HSE06 on r²SCAN geometries gives a Ga atom (bonded to 5 O; 3.84 Å from the defect) at an O vacancy holding two H (charge 0; as two H on metals; the missing O was bonded to 2 Ga and 1 Zn; nearest metals Zn at 1.8 Å, Ga at 2.0 Å, Ga at 2.2 Å, In at 3.6 Å and Zn at 3.7 Å) in amorphous InGaZnO4 (cooled at 270 K/ps) (remark: such values missed their lab check; a learned potential made the glass; includes a lasting rearrangement of the glass) a C_Q (e²qQ/h) of ⁷¹Ga of -27.3 MHz.
LAK on r²SCAN geometries predicts that a Ga atom (bonded to 4 O and 1 H; to 5 O without the defect; 1.97 Å from the defect) at an O vacancy holding two H (charge 0; as two H on metals; the missing O was bonded to 4 Ga; nearest metals Ga at 1.8 Å, Ga at 2.1 Å, Ga at 2.2 Å, Ga at 2.3 Å and Ga at 3.2 Å) in Ga₂O₃ with an amorphous structure (remark: such values missed their lab check; a learned potential made the glass) has a C_Q (e²qQ/h) of ⁷¹Ga of 15.2 MHz.